{"compound": "CrP4", "space_group": "C2/c", "method": "PBE", "elastic shear modulus [GPa]": 100, "modulus of elasticity [GPa]": 237}
{"compound": "α-NaO₃V", "space_group": "C2/c, no. 15", "method": "r²SCAN+rVV10", "elastic shear modulus [GPa]": 21, "modulus of elasticity [GPa]": 53}
{"compound": "monoclinic Cs₂O₇U₂", "space_group": "C2/m, no. 12", "method": "r²SCAN", "elastic shear modulus [GPa]": 21, "modulus of elasticity [GPa]": 57}
{"compound": "B2 BeCo", "method": "r²SCAN", "elastic shear modulus [GPa]": 119, "modulus of elasticity [GPa]": 299}
{"compound": "tetragonal BePTi", "space_group": "P4/nmm, no. 129", "method": "r²SCAN", "elastic shear modulus [GPa]": 75, "modulus of elasticity [GPa]": 191}
{"compound": "hexagonal CdCl₂P₄Si₄", "space_group": "P6₃mc, no. 186", "method": "r²SCAN+rVV10", "elastic shear modulus [GPa]": 24, "modulus of elasticity [GPa]": 59}
{"compound": "cubic B₂Mn₃O₁₂Si₃", "space_group": "Ia3̄d, no. 230", "method": "r²SCAN+U", "elastic shear modulus [GPa]": 78, "modulus of elasticity [GPa]": 208}
{"compound": "hexagonal BiZr", "space_group": "P6₃/mmc, no. 194", "method": "r²SCAN", "elastic shear modulus [GPa]": 38, "modulus of elasticity [GPa]": 100}
{"compound": "tetragonal Pt₂WZn", "space_group": "P4/mmm, no. 123", "method": "r²SCAN", "elastic shear modulus [GPa]": 104.1, "modulus of elasticity [GPa]": 272}
{"compound": "Tm3Pt4Ge4", "space_group": "Immm", "method": "PBE", "elastic shear modulus [GPa]": 64.1, "modulus of elasticity [GPa]": 166}
{"compound": "hexagonal GdHSe", "space_group": "P6̄m2, no. 187", "method": "r²SCAN", "elastic shear modulus [GPa]": 64, "modulus of elasticity [GPa]": 154}
{"compound": "orthorhombic BLiRu", "space_group": "Fdd2, no. 43", "method": "r²SCAN", "elastic shear modulus [GPa]": 52, "modulus of elasticity [GPa]": 137}